Computed values

## Si2Te in Cmcm, #63, at 300 kelvin
r2SCAN+rVV10 results
50% quantile of the κ_L-weighted phonon frequency distribution: 73 cm^-1
90% quantile of the κ_L-weighted phonon frequency distribution: 194 cm^-1

## AgCuO2 in C2/m, #12, n-type carriers
r2SCAN+SOC results
remark: The undoped crystal's own electrons and holes change the coefficient by 10 μV/K or more up to 10²⁰ per cm³ at 300 K, up to 10²¹ at 600 K and up to 10²¹ at 900 K, and the second set's often at heavier doping and lower temperature too. Those values hang on the overlap, and on giving electrons and holes the same relaxation time. r2SCAN can close a real gap. HSE06 gives these bands a gap of 0.83 eV
900 K Seebeck coefficient when doped to 1e+18 carriers per cubic centimeter: -21 μV/K
900 K Seebeck coefficient when doped to 1e+19 carriers per cubic centimeter: -22 μV/K
900 K Seebeck coefficient when doped to 1e+20 carriers per cubic centimeter: -29 μV/K
900 K Seebeck coefficient when doped to 1e+21 carriers per cubic centimeter: -84 μV/K